* KBiSe<sub>2</sub> (space group R3m): BLYP electron band mass 0.19 m0
* ordered Ba<sub>2</sub>SeI<sub>0.5</sub>Br<sub>0.5</sub> (space group P2/m), neutral H interstitial, 32-atom host supercell: HSE06 near-Fermi-level density of states (DOS, window half-width ≈ 0.4 eV) 0.395 states/eV per atom
* PdNiGa (space group P4/nmm), Fe dopant on a Pd site, 1 of 8 replaced: PBEsol near-Fermi-level density of states (DOS, window half-width ≈ 0.4 eV) 0.668 states/eV per atom, DOS spin polarization near E<sub>F</sub> -18.74 %, cell spin magnetic moment 3.562 Bohr magnetons, maximum site-projected spin moment 2.697 Bohr magnetons
* Cu<sub>4</sub>Al(110) slab (space group I4/m), 12.2 Å thick: r2SCAN theoretical bandgap 0.00 eV
* BaAu<sub>3</sub>Ge, (100)-oriented film, ~12 Å thick, indexed on the ordered crystal's axes: HSE06 WF 3.76 eV
* RhZnSb (space group F-43m), neutral Sb vacancy, relative to the pure elements, supercell of 24 atoms: HSE06 (remark: doubtful: it includes the strain energy of another functional's geometry) ΔE<sub>f</sub> 2.81 eV
* Sc4PS4 (space group I4/m), (110) surface, 11.5 Å film: r2SCAN surface energy γ 1.09 J m⁻²
* CoPt2 (space group I4/mmm): r2SCAN V/N 14.0 Å³ per atom
* Ta<sub>4</sub>Co<sub>5</sub>Sb<sub>5</sub> (space group I-4), neutral Ta vacancy, 28-atom host supercell: LDA cell spin magnetic moment 1.006 Bohr magnetons, maximum site-projected spin moment 0.410 Bohr magnetons
* NbRh<sub>3</sub> (space group Pm-3m): rSCAN theoretical bandgap 0.00 eV
* CaYAuSn(110) slab (space group F-43m), 5.2 Å thick: optB88-vdW ionisation energy 3.59 eV
* LaY<sub>3</sub>Hf<sub>3</sub>ZrO<sub>14</sub> (space group R-3m): r2SCAN alloy formation enthalpy from the R-3m parent compounds LaY<sub>3</sub>Hf<sub>4</sub>O<sub>14</sub> and LaY<sub>3</sub>Zr<sub>4</sub>O<sub>14</sub> 0.724 meV per atom
* NbTeSeI<sub>2</sub> (space group C2/m), 2D slab, 1L: r2SCAN+D3(BJ) theoretical smallest direct gap 1.373 eV
* In<sub>2</sub>GaP<sub>2</sub>Sb (space group Imm2), Si dopant on a Ga site, 1 of 5 replaced: PET-MAD-S 1.6 (machine-learned potential) ΔE<sub>sub</sub> 0.79 eV
* ScRhSi<sub>3</sub>(100) slab (space group Cmmm), 7.8 Å thick: r2SCAN+rVV10 (remark: doubtful: it includes the strain energy of another functional's geometry) surface energy γ 1.71 J m⁻²
* GaAl<sub>2</sub>N<sub>3</sub>(100) slab (space group I-4m2), 9.4 Å thick: HISS (remark: doubtful: it includes the strain energy of another functional's geometry) surface energy γ 2.40 J m⁻²
* TiNb<sub>3</sub>CN<sub>3</sub>(11-20) slab (space group R3m), 6.2 Å thick: HSE03 WF 3.49 eV
* Hf<sub>3</sub>TiIn(010) slab (space group Cmcm), 11.3 Å thick: HSE06 (remark: doubtful: it includes the strain energy of another functional's geometry) surface energy γ 1.46 J m⁻²
* Ni9InSb2 (space group P4/mmm), Sn substituting for In, 1 in 4: r2SCAN near-Fermi-level density of states (DOS, window half-width ≈ 0.4 eV) 0.639 states/eV per atom
* ordered Sr<sub>0.5</sub>Ca<sub>0.5</sub>AgAs(11-20) slab (space group P-3m1), 6.7 Å thick: HSE06 ionisation energy 4.24 eV
* ordered In<sub>0.6</sub>Al<sub>0.2</sub>Ga<sub>0.2</sub>P (space group C222<sub>1</sub>): HSE06 theoretical bandgap 2.00 eV
* MgPdF<sub>4</sub>(010) slab (space group Cmmm), 13.3 Å thick: HSE06 (remark: doubtful: it includes the strain energy of another functional's geometry) surface energy γ 0.15 J m⁻²
* Ti<sub>4</sub>Rh<sub>3</sub> (space group R-3), neutral Ti-on-Rh antisite defect, 28-atom host supercell: HISS near-Fermi-level density of states (DOS, window half-width ≈ 0.4 eV) 0.626 states/eV per atom
* CuZrF<sub>6</sub>(001) slab (space group C2/m), 12.4 Å thick: HSE06 (remark: doubtful) maximum site-projected spin moment 0.875 Bohr magnetons